Computed values

Ga4In2Se3S3, freestanding sheet, uniaxial ε = +1.5% along the shortest lattice translation by HSE06@PBE (remark: doubtful) => ionization potential (IP) 6.45 eV
Sb4Se5S, sheet by DFT (r2SCAN) => ionization potential (IP) 5.89 eV
CdMgBr4, freestanding sheet by DFT (PBEsol) => ionization potential (IP) 7.14 eV
Bi4SeTe5, sheet, +2% uniaxial strain along a shortest lattice vector by PBEsol+D3 (remark: doubtful) => ionization potential (IP) 5.71 eV
MoSSe, freestanding sheet by HSE06@PBE => ionization potential (IP) 5.73 eV
Zr2Se3S, freestanding sheet, both in-plane lattice constants changed by +3% by DFT (LDA) => ionization potential (IP) 6.06 eV
Al2SeS, sheet, +3% biaxial strain in its plane by r2SCAN+D4 => ionization potential (IP) 6.12 eV
aluminum iodide, freestanding sheet by DFT (PBEsol) => ionization potential (IP) 6.20 eV
tin selenide, freestanding sheet, both in-plane lattice constants changed by +2% by DFT (r2SCAN) (remark: doubtful: it relaxed to a cell whose proportions differ from the given one's by over 8%) => ionization potential (IP) 4.96 eV
GeSb2SeTe3, sheet, +2% biaxial strain in its plane by HSE06@PBE (remark: doubtful) => ionization potential (IP) 4.94 eV
In2GaSb3Te9, sheet by DFT (PBEsol) (remark: doubtful) => ionization potential (IP) 4.76 eV
WSSe, freestanding sheet, both in-plane lattice constants changed by -2.4% by HSE06@PBE (remark: doubtful) => ionization potential (IP) 5.89 eV
PTeSbSe2, freestanding sheet by hybrid DFT (HSE06) (remark: doubtful: the step to a band edge, which was taken from another method's bands, may not hold here) => ionization potential (IP) 5.06 eV
W2SSe3, sheet by RPBE (remark: doubtful) => ionization potential (IP) 4.90 eV
Bi2SSeTe, freestanding sheet by HSE03 (remark: doubtful) => ionization potential (IP) 6.22 eV
BiSbSe2Te, freestanding sheet, +4% uniaxial strain along the shortest lattice vector, other dimensions fixed by RPBE => ionization potential (IP) 5.36 eV
tungsten disulfide, freestanding sheet, both in-plane lattice constants changed by +1.5% by DFT (r2SCAN) => ionization potential (IP) 5.80 eV
tin diselenide, freestanding sheet by optB88-vdW => ionization potential (IP) 6.27 eV
tungsten diselenide, freestanding sheet by DFT (r2SCAN) => ionization potential (IP) 5.28 eV
hafnium disulfide, freestanding sheet by DFT (PBEsol) => ionization potential (IP) 6.31 eV
SnSSe, freestanding sheet by DFT (PBE) (remark: doubtful) => ionization potential (IP) 6.19 eV
Cd2PI, freestanding sheet by DFT (PBE) => ionization potential (IP) 4.28 eV
indium monotelluride, freestanding sheet by DFT (r2SCAN) => ionization potential (IP) 5.24 eV
ScAsSe2Te, freestanding sheet by hybrid DFT (HSE06) (remark: doubtful: the step to a band edge, which was taken from another method's bands, may not hold here) => ionization potential (IP) 6.78 eV
copper aluminum ditelluride, freestanding sheet, uniaxial strain ε_yy = +1.5%, y in-plane and ⊥ shortest lattice vector by DFT (PBEsol) => ionization potential (IP) 4.51 eV
germanium monoxide, freestanding sheet by HSE06@PBE => ionization potential (IP) 6.23 eV
GST124, freestanding sheet by DFT (r2SCAN) (remark: doubtful) => ionization potential (IP) 4.67 eV
SnSb2S2Te2, freestanding sheet, both in-plane lattice constants changed by -1% by revPBE (remark: doubtful) => ionization potential (IP) 4.31 eV
aluminum nitride, freestanding sheet by DFT (PBE) => ionization potential (IP) 5.30 eV
lead(II) oxide, freestanding sheet, uniaxial ε = +1% along the shortest lattice translation by PBE0@PBE => ionization potential (IP) 6.11 eV
GeInSbTe4, freestanding sheet by DFT (PBEsol) (remark: doubtful) => ionization potential (IP) 5.30 eV
TiSSe, freestanding sheet, using the ZrSSe cell parameters by hybrid DFT (HSE06) => ionization potential (IP) 6.22 eV